Computed values

rhombohedral Ga₃AlAs₃Sb (R3m), shear strain of +1.2% between the [0001] and [1-100] directions | PBEsol | total energy per atom referenced to zero strain 0.363 meV per atom | τ_shear 0.404 GPa
trigonal Ga₉NAs₈ (P31m), +2.4% biaxial strain in (10-10), no Poisson relaxation | r2SCAN+rVV10 | total energy per atom referenced to zero strain 13.89 meV per atom | average in-plane stress (tensile positive) 4.239 GPa
orthorhombic Na₄Be₄AsP₃ (Imm2) | r2SCAN (remark: doubtful) | conduction-band effective mass 0.56 m_0
CoPt4Cd (P4/mmm) | PBEsol+DMFT | long-time d-shell moment in the paramagnet (maximum over sites) 1.546 Bohr magnetons | largest instantaneous d-shell magnetic moment 1.860 Bohr magnetons | effective mass enhancement 2.877